Crystal	Symmetry	Case	Functional	Remark	Result
Hf(NEtMe)4 adsorbed on TiN(111), with a full layer of NH in the places of the next N	-	coverage 0.68 per nm², intact	r2SCAN+rVV10	not checked against measurements; an idealized termination	adsorption energy E_ads (negative = exothermic) -0.97 eV
diamond cubic Si	Fd-3m	Sn on Si's site next to interstitial Fe, charge +1, spin 3/2, about C2v symmetry, nucleus: Sn with 4 Si at 2.53 to 2.61 Å and 1 Fe at 2.76 Å, part of the defect, 2.76 Å from the atom with the most spin	PBEsol on HSE06 geometries	-	integrated spin magnetization in the atom's Voronoi volume 0.051 electrons
hexagonal TaN (tantalum nitride)	P-6m2	free-standing (0001) slab, 2.16 nm thick,, 15 atomic layers, both faces Ta-terminated	RPBE on rescaled r2SCAN geometries	not checked against measurements	energy per atom relative to the bulk crystal at 0 K (excess atoms referenced to Ta metal) 0.187 eV per atom; surface energy per nominal area at 0 K (excess atoms referenced to Ta metal) 2.96 J m⁻²
AlN (aluminum nitride)	-	technetium-for-aluminum substitution (TcAl), in its lowest form at each charge	HSE06 hybrid DFT	not checked against measurements	lowest eigenvalue of the elastic dipole tensor in charge state +1, with the Fermi level at the VBM (positive for lattice expansion) 3.3 eV; middle eigenvalue of the elastic dipole tensor, charge state +1, EF at the valence band maximum (positive for lattice expansion) 4.9 eV; largest principal value of the elastic dipole tensor in charge state +1 with the Fermi level at the VBM (positive for lattice expansion) 6.5 eV
α-cristobalite SiO2(101) with 4.9 Q³ silanols/nm²	-	C atom (in a molecule with no bond to the surface; bonded to H and 2 C) of intact adsorbed hexafluoroacetylacetone (enol), coverage 0.61 per nm²	r2SCAN ΔSCF on r2SCAN+rVV10 geometries	its lab check passed, but had no case like this	carbon 1s ionisation energy referred to the adsorbate-free surface's vacuum level after calibration against a single measured line 291.76 eV
amorphous InGaZnO4 (cooled at 3 K/ps)	-	O atom (bonded to 1 In and 2 Ga; 2.52 Å from the defect) at an O vacancy holding two H (charge +2; as one H on metal and a hydroxyl; the missing O was bonded to 2 In and 1 Ga; nearest metals Ga at 1.9 Å, In at 2.0 Å, In at 2.3 Å, Ga at 3.3 Å and Zn at 3.6 Å)	HSE06 on r2SCAN geometries	such values missed their lab check; a learned potential made the glass	¹⁷O quadrupolar coupling constant C_Q 5.67 MHz
unsupported 6-cation-layer (001) slab cleaved from ferroelectric o-Hf0.5Zr0.5O2 (Pca21)	-	polar axis c, Hf and Zr in alternate planes, at +3% biaxial strain, bare, faces named by its polarization as cut	one-shot HSE06 on r2SCAN+rVV10 orbitals and geometries	not checked against measurements; the film left that phase as it relaxed, and what it became depends on the search; the k-mesh can miss a band edge	ionization potential of the positively poled surface 8.33 eV; ionization energy (IE) at the face with negative polarization charge 8.33 eV; Eea (positively polarised face) 3.20 eV; electron affinity of the negative polar surface 3.20 eV; theoretical energy gap (counting any surface states) 5.13 eV
orthorhombic KAu3Sn3	Pmmn	r2SCAN structure, axes a < b < c	LAK	-	resistivity–mean free path product for transport along a, constant-λ approximation 17.5 ×10⁻¹⁶ Ω m²; product of bulk resistivity and electron mean free path for current along b, with constant mean free path 26.9 ×10⁻¹⁶ Ω m²; product of bulk resistivity and electron mean free path for current along c, with constant mean free path 19.6 ×10⁻¹⁶ Ω m²; resistivity scaling figure of merit ρλ (constant-λ approximation, from orientation-averaged σ) 20.6 ×10⁻¹⁶ Ω m²
RuAl	Pm-3m	under a constant hydrostatic tension of 2 GPa, in shear on (110) along [001], other stresses relaxed, stress and strain counted from the hydrostatic state	r2SCAN meta-GGA	run without spin, though a magnetic state lies lower at the highest stress	enthalpy per atom relative to the unsheared state at a shear strain of 1.4% 1.1 meV/atom; enthalpy per atom relative to the unsheared state at a shear strain of 3.5% 6.6 meV/atom; enthalpy per atom relative to the unsheared state at a shear strain of 7% 26.0 meV/atom; enthalpy per atom relative to the unsheared state at a shear strain of 10.5% 57.0 meV/atom; enthalpy per atom relative to the unsheared state at a shear strain of 14% 97.3 meV/atom; enthalpy per atom relative to the unsheared state at a shear strain of 17.5% 144.3 meV/atom
O-precovered Ru(0001) (3.9 O per nm²) with adsorbed CH2C(O)CHC(CH)O	-	1.02 nm² cell	r2SCAN+rVV10//rev-vdW-DF2	the same calculation in rev-vdW-DF2 missed its lab check on clean surfaces	E_form (ref. CH4(g), H2O(g), H2(g)) 6.00 eV; adsorption energy difference from the bare surface (positive if weaker) 0.85 eV
ZrO2:(Sc,Nb) in the polar Pca2₁ phase, on 6.25% and 6.25% of cation sites respectively	-	stress-free, one quasi-random Zr28Sc2Nb2O64 cell, uniform polarization reversal through the tetragonal structure	r2SCAN+rVV10	not checked against measurements	polarization reversal barrier 40.2 meV per formula unit; E_reversed − E_initial (dopants fixed in place) -0.4 meV per formula unit; spontaneous polarisation along c, taken as half the switched charge 54.2 μC cm⁻²
MFM capacitor at V = 0 (film: Pca21 Hf0.5Zr0.5O2 (001), both electrodes: TiN (111) with Ti termination)	-	8 cation planes thick, ordered alloy, rock-salt TiN strained to fit the film, abrupt single-domain model, polarization counted from cubic fluorite	LDA on r2SCAN+rVV10 geometries	the same calculation in HSE06 missed its lab check; the film became distorted at an interface	electron barrier height for polarization directed away from the interface 0.68 eV; electron barrier Φe at the interface with positive bound polarization charge 0.42 eV; φBp at the interface where P points from the electrode into the film 3.28 eV; hole barrier height for polarization directed toward the interface 3.54 eV
a-TiO2 with a surface OH coverage of 4.1 per nm²	-	HfCl4 adsorbed on a full inhibitor layer of aniline (bound by aniline + OH* → C6H6N* + H2O; 2.7 per nm²), less one molecule per cell,, 1.46 nm² cell	transition-state theory on r2SCAN+rVV10	not checked against measurements; one patch of a glass that a learned potential made; with estimated vibrations	activation energy for molecular desorption from the Arrhenius equation at 250 °C 2.38 eV; log10(ν_des / s⁻¹) for desorption of the intact molecule at 250 °C 17.8; log10 of the first-order rate constant for molecular desorption in s⁻¹ at 150 °C -10.6; log10 of the first-order rate constant for molecular desorption in s⁻¹ at 250 °C -5.1; log10 of the first-order rate constant for molecular desorption in s⁻¹ at 350 °C -1.5
aqueous [Al(C2H6O2)(H2O)5]³⁺	-	octahedral, singlet, ligand bound by 1 alcohol OH, protonated at alcohol O and coordinated alcohol O; ligand, in any protonation state: ethylene glycol	B3LYP-D4/C-PCM with no outer waters	-	bond length from Al to the ligand's alcohol OH 1.924 Å; shortest Al–OH2 bond length 1.879 Å; maximum Al–O distance to coordinated water 1.910 Å
tetragonal GeSi3	P-4m2	lead-for-germanium substitution (PbGe), an ordered alloy	DD-RSH-CAM	-	Pb–Si nearest-neighbour bond length for charge 0 2.58 Å; displacement of Pb from the lattice site in charge state 0 0.00 Å
oxygen vacancy in amorphous In–Ga–Zn–O (In:Ga:Zn = 3:2:1)	-	mean over O sites bonded to 1 In + 2 Ga	r2SCAN meta-GGA	a learned potential made the glass; not checked against measurements	relative site energy versus the average O site (q = +2) 0.08 eV
EtCp-covered CoAl(110) with Al/Co termination	-	0.91 nm² cell	rev-vdW-DF2	not checked against measurements; lies above a mixture of thinner and denser layers in rev-vdW-DF2	average formation energy per adsorbate with respect to CH4 and H2 gases, 3.3 adsorbates/nm² 6.05 eV
sapphire (alumina)	-	defect pair of a carbon-for-aluminum substitution and a zinc-for-aluminum substitution (CAl–ZnAl), charge 0, C1 symmetry, local vibrational mode: the highest of 3	r2SCAN meta-GGA	its lab check passed, but had no case like this	harmonic isotopic shift Δν relative to ¹²C on ¹³C labeling of the defect's C atom -42.7 cm⁻¹; ¹⁶O → ¹⁸O isotope shift of the harmonic frequency for an O atom 1.27 Å from the defect C atom -14.8 cm⁻¹
the gas-phase reaction Ge(OEt)4 + HF → GeF(OEt)3 + EtOH	-	-	PBE0-D3(BJ)	-	absolute value of the TS imaginary frequency 383 cm⁻¹; dTS(F-H), breaking bond 1.256 Å; dTS(Ge-O), breaking bond 1.896 Å; transition-state O-H bond length (bond being formed) 1.100 Å; transition-state Ge-F bond length (bond being formed) 2.184 Å
isolated N⁰–Al⁰ atom pair	-	lowest electronic state found, relative to the separate atoms	scalar-relativistic Hartree-Fock	not checked against measurements	interaction energy at a separation of 0.07 Å 11776.8 eV; interaction energy at a separation of 0.1 Å 6988.4 eV; interaction energy at a separation of 0.125 Å 4908.4 eV; interaction energy at a separation of 0.15 Å 3627.9 eV; interaction energy at a separation of 0.2 Å 2201.3 eV; interaction energy at a separation of 0.25 Å 1448.1 eV
tetragonal MoSi2 (molybdenum disilicide)	I4/mmm	unsupported Ø 1.28 nm nanowire with [001] axial orientation, made, 75 atoms per repeat, as Mo25Si50	r2SCAN meta-GGA	this method missed its lab check on elements' work functions; magnetic here, unlike the bulk, perhaps spuriously	workfunction ϕ 4.28 eV
hydrogen-terminated germanium (111) with one Ge-H bond per top-layer atom	-	etch step (*Ge)SiHF2 + HF(g) → *GeH + SiHF3(g) (HF breaking the last Si-Ge back bond), 1.25 nm² cell	r2SCAN+rVV10	-	ΔZPE‡ (relative to the adsorbed state) -0.12 eV; zero-point energy difference, transition state minus isolated reactants -0.06 eV; vibrational zero-point correction to ΔE_ads of the unreacted molecule 0.06 eV; zero-point correction ΔE_ZPE to the energy of reaction from isolated reactants to isolated products 0.02 eV
aqueous-phase reaction between H2O2 and SiH(OH)2(SiH3) forming H2O and Si(OH)3(SiH3)	-	undissociated molecules at 1 mol/L in pure water, no explicit solvent	ωB97M-V/SMD//B3LYP-D4	checked against only a few measurements	ΔrG(25 °C) -448.6 kJ mol⁻¹; electronic reaction energy ΔE -467.0 kJ mol⁻¹
gas-phase reaction MoO2F2 + NH3 → MoO2F(NH2) + HF	-	-	ωB97M-V//PBE0-D3(BJ)	not checked against measurements	molar enthalpy of reaction, Δ_rH_m, at 298 K 42.0 kJ mol⁻¹; ΔGr at 298 K and 1 bar 43 kJ mol⁻¹; ΔGr at 500 K and 1 bar 43 kJ mol⁻¹; ΔGr at 700 K and 1 bar 42 kJ mol⁻¹
tetragonal WSi2 (tungsten disilicide)	I4/mmm	indium-for-tungsten substitution (InW)	r2SCAN meta-GGA	-	Bader charge on In 0.57 e; atomic magnetic moment of indium 0.0 μ_B; defect relaxation volume 10.8 Å^3; closest In-Si contact 2.71 Å; closest In-W contact 3.20 Å
the reaction HCOOH* → HCOO* + H* on Mo(110) precovered with 1.7 PhEt per nm²	-	1.75 nm² cell, PhEt: ethylbenzene	harmonic transition-state theory on r2SCAN+rVV10//rev-vdW-DF2	the same calculation in rev-vdW-DF2 missed its lab check on clean surfaces' barriers; the search may have missed a lower arrangement of the layer	log10 k_fwd (s⁻¹) at 200 °C 8.9; log10 k_fwd (s⁻¹) at 300 °C 9.6; log10 k_fwd (s⁻¹) at 400 °C 10.2; log10(k_rev/s⁻¹) at 300 °C, per site at unit coverages -3.0
amorphous multicomponent oxide with In, Ga and Zn cations in a mole ratio of 2:1:2	-	O atom (bonded to 3 In and 1 Ga; 2.69 Å from the defect) at an O vacancy (charge +2; the missing O was bonded to 2 In, 1 Ga and 1 Zn; nearest metals Ga at 2.1 Å, Zn at 2.4 Å, In at 2.4 Å, In at 2.6 Å and Ga at 3.2 Å)	r2SCAN meta-GGA	such values missed their lab check; a learned potential made the glass	¹⁷O quadrupolar coupling constant C_Q 1.80 MHz; asymmetry parameter η of the electric field gradient tensor 0.89
electron attachment to an isolated Ti(NH2)3 molecule with dissociation into neutral Ti(NH2)2 and the NH2⁻ anion	-	-	ωB97M-V//ωB97X-D3(BJ)	not checked against measurements	thermodynamic threshold energy at 0 K 3.40 eV
the gas-phase reaction Ti(NEt2)4 → Ti(NHEt)(NEt2)3 + C2H4	-	-	r2SCAN-D4//PBE0-D3(BJ)	not checked against measurements	enthalpy of activation at 298 K (one step) 249.1 kJ mol⁻¹
amorphous hydrogenated silicon nitride (SiN:H) with 20 atomic percent hydrogen (simulation cell Si44N62H26)	-	reaction Si-H + HF → Si-F + H2 of one molecule with one Si-H bond, mean over 3 typical bonds	rev-vdW-DF2 on r2SCAN+rVV10 geometries	barely checked against measurements; the glass is a bond-switching model; probably about 0.2 eV too low, to judge by coupled cluster on molecules	energy of the transition state with respect to the separated reactants (free molecule and glass) 1.24 eV; energy barrier relative to the most stable pre-reaction complex at the bond 1.63 eV
gaseous HfH(NMe2)2	-	name: bis(dimethylamido)hydridohafnium	ωB97X-D3(BJ)	-	distance between the central Hf atom and a coordinating H atom 1.899 Å; distance between the central Hf atom and a coordinating N atom 2.019 Å; H–Hf–N interatomic angle 119 deg; θ(N–Hf–N) 122 deg
bare W(110)	-	bis(ethylcyclopentadienyl)ruthenium adsorbed on a full inhibitor layer of acetic acid (bound by AcOH → C2H3O2* + ½ H2; 7.4 per nm²), less one molecule per cell,, 1.48 nm² cell	rev-vdW-DF2//r2SCAN+rVV10	not checked against measurements	ΔE_ads for the molecularly adsorbed state (negative = stable) -0.36 eV